DFT results

Tl2LaCeS4 (space group P2/m)
functional: r²SCAN+rVV10
volume: 28.5 Å³ per atom

FeNiPd6 (space group P4/mmm)
functional: DFT-r2SCAN
mean interband ε″ (800–2500 nm): 50

Ba4UPu3O12 (space group P-1)
functional: r²SCAN+U
6d orbital population per Pu atom (occupied states): 1.4
mean energy of the filled plutonium 6d states measured from the valence band edge: -4.64 eV
5f orbital population per Pu atom (occupied states): 5.0
mean energy of the filled plutonium 5f states measured from the valence band edge: -1.74 eV
2p orbital population per O atom (occupied states): 4.8
mean energy of the filled oxygen 2p states measured from the valence band edge: -4.01 eV

Ir2HfAl (space group I4/mmm)
functional: DFT-r2SCAN
reflectivity for light of wavelength 450 nm: 48 %
reflectivity for light of wavelength 550 nm: 47 %
reflectivity for light of wavelength 633 nm: 58 %
reflectivity for light of wavelength 650 nm: 59 %

Sr2Mg6Ge3 (space group P-62m)
functional: DFT-r2SCAN
volume-normalized absorption cross section of a small nanosphere in water (400–700 nm): 12 μm²/μm³
volume-normalized absorption cross section of a small nanosphere in water (700–1350 nm): 4.4 μm²/μm³

LaYPd4Sn2 (space group P-6m2)
functional: DFT-r2SCAN
E_form: -0.89 eV per atom

EuPSe3 (space group P21/c)
functional: r²SCAN+rVV10
Pugh's ratio B/G: 1.96
longitudinal wave velocity: 3.33 km s⁻¹
transverse elastic wave velocity vt: 1.83 km s⁻¹
average sound velocity: 2.04 km s⁻¹
ΘD: 206 K
amorphous limit of the lattice thermal conductivity: 0.45 W/(m K)

Y2Co2B2CN (space group P4mm)
functional: DFT-r2SCAN
average spin moment per Co atom including induced moments: 0.44 μ_B

Rh2PdSn (space group P4/mmm)
functional: DFT-r2SCAN
Rh 4d partial density of states at the Fermi level per eV per Rh atom: 1.12
Pd 4d partial density of states at the Fermi level per eV per Pd atom: 0.62
Sn 5s partial density of states at the Fermi level per eV per Sn atom: 0.16
Sn 5p partial density of states at the Fermi level per eV per Sn atom: 0.12

Nb2V3Mo6 (space group C2/m)
functional: DFT-r2SCAN
volume: 15.4 Å³ per atom

CrCo7 (space group Fm-3m)
functional: DFT-r2SCAN
net magnetization: 1.09 μ_B/atom

YScPdCu (space group Amm2)
functional: DFT-r2SCAN
spectral width of the hyperbolic regime: 0.00 eV
mean interband ε″ (800–2500 nm): 42